Computed values

The (110) surface of rock-salt ZnO (9.0 Å slab) was studied in rigid-ion Morse (force field), where its surface energy γ equals 1.94 J m⁻². The (010) surface of FePdNi [#44] (7.0 Å slab) was studied in MACE-MPA-0 (machine-learned potential), where its surface energy γ equals 2.01 J m⁻². Within SevenNet-0 (machine-learned potential), the (110) surface of Cr3Te4 [C2/m] (11.2 Å film) is found to have a surface energy γ of 0.45 J m⁻². Within PET-OMat-S+D3(BJ) (machine-learned potential), the (010) surface of MgZnO$_2$ [#26] (11.2 Å slab) is found to have a surface energy γ of 1.54 J m⁻². Within PET-OMat-S (machine-learned potential), the (10$\bar{1}$0) surface of Zr$_3$C$_2$N [#182] (9.7 Å slab) is found to have a surface energy γ of 2.28 J m⁻². The (11$\bar{2}$0) surface of MgCdSe$_2$ [#160] (4.3 Å slab) was studied in MACE-MPA-0+D3(BJ) (machine-learned potential), where its surface energy γ equals 0.47 J m⁻². Within DFT-PBE, the (100) surface of WReCo$_2$P$_2$ [#31] (5.7 Å slab) is found to have a surface energy γ of 2.31 J m⁻². The (001) surface of NaLaO$_2$ [#141] (14.2 Å slab) was studied in DFT-PBEsol, where its surface energy γ equals 0.51 J m⁻². The (010) surface of WZrSi$_2$ [#26] (14.9 Å slab) was studied in PET-OMAD-S (machine-learned potential), where its surface energy γ equals 2.20 J m⁻². The (001) surface of Mn$_2$CoO$_3$ [#71] (8.9 Å slab) was studied in DFT-PBEsol, where its surface energy γ equals 1.43 J m⁻². Within PBE+D4, the (11$\bar{2}$0) surface of InGaAlAs$_3$ [#156] (4.1 Å slab) is found to have a surface energy γ of 0.65 J m⁻². The (100) surface of CaBe$_2$Ge$_2$ [#129] (8.1 Å slab) was studied in DFT-PBE, where its surface energy γ equals 0.89 J m⁻². Within DFT-PBE, the (110) surface of CsCl-type IrGa [#221] (4.3 Å slab) is found to have a surface energy γ of 1.54 J m⁻². The (110) surface of Ba$_2$Te$_3$ [#109] (9.4 Å slab) was studied in PET-OMAD-S (machine-learned potential), where its surface energy γ equals 0.35 J m⁻². Within DFT-PBE, the (010) surface of orthorhombic NiGe [#62] (5.2 Å slab) is found to have a surface energy γ of 1.36 J m⁻². The (11$\bar{2}$0) surface of Pb$_2$STe [#156] (4.3 Å slab) was studied in MACE-MPA-0 (machine-learned potential), where its surface energy γ equals 0.16 J m⁻². Within vdW-DF-C09, the (11-20) surface of δ-WN [P-6m2] (8.5 Å film) (remark: doubtful: it includes the strain energy of another functional's geometry) is found to have a surface energy γ of 2.48 J m⁻². Within DFT-r2SCAN, the (11$\bar{2}$0) surface of SrGe$_2$ [#164] (6.2 Å slab) is found to have a surface energy γ of 0.67 J m⁻². Within DFT-r2SCAN, the (11$\bar{2}$0) surface of Hf$_2$Zr$_2$N$_3$ [#160] (4.8 Å slab) (remark: doubtful: it includes the strain energy of another functional's geometry) is found to have a surface energy γ of 2.45 J m⁻². Within DFT-PBEsol, the (11-20) surface of MgGeN2 [P3m1] (8.0 Å film) is found to have a surface energy γ of 1.21 J m⁻². The (001) surface of InTe [Fm-3m] (9.2 Å film) was studied in DFT-PBEsol (remark: doubtful), where its surface energy γ equals 0.29 J m⁻². The (100) surface of η2-AlCu (13.9 Å slab) was studied in SevenNet-0 (machine-learned potential), where its surface energy γ equals 1.06 J m⁻². Within DFT-PBEsol, the (010) surface of In$_2$Hf$_2$O$_7$ [#12] (13.5 Å slab) is found to have a surface energy γ of 0.91 J m⁻². The (110) surface of Heusler MnRh$_2$Sn (6.6 Å slab) was studied in DFT (LDA) (remark: doubtful: it includes the strain energy of another functional's geometry), where its surface energy γ equals 1.80 J m⁻². The (100) surface of melilite-type La$_2$Si$_3$N$_4$O$_3$ (11.7 Å slab) was studied in DFT-r2SCAN (remark: doubtful: it includes the strain energy of another functional's geometry), where its surface energy γ equals 2.38 J m⁻². Within DFT-PBEsol, the (10-11) surface of GeSb2Te4 [R-3m] (11.0 Å film) is found to have a surface energy γ of 0.35 J m⁻². Within SevenNet-l3i5 (machine-learned potential), the (010) surface of PtNiSi$_2$ [#26] (11.7 Å slab) is found to have a surface energy γ of 1.82 J m⁻². The (11$\bar{2}$0) surface of GaAl$_2$P$_3$ [#156] (7.7 Å slab) was studied in DFT-PBE, where its surface energy γ equals 0.83 J m⁻². The (110) surface of rock-salt TiN [#225] (7.5 Å slab) was studied in rVV10 (remark: doubtful: it includes the strain energy of another functional's geometry), where its surface energy γ equals 3.00 J m⁻². Within DFT-PBEsol, the (001) surface of fcc Co (15.6 Å slab) is found to have a surface energy γ of 2.92 J m⁻². Experimentally, Co (Fm-3m) has a mean surface energy of 1.95 J/m² (solid at melting point). Within PET-MAD-S 1.6 (machine-learned potential), the (010) surface of Cd$_2$ZnS$_2$Se [#44] (12.1 Å slab) is found to have a surface energy γ of 0.47 J m⁻². Within DFT-PBE, the (010) surface of In$_3$P$_2$Sb [#44] (19.3 Å slab) (remark: doubtful: it includes the strain energy of another functional's geometry) is found to have a surface energy γ of 0.59 J m⁻².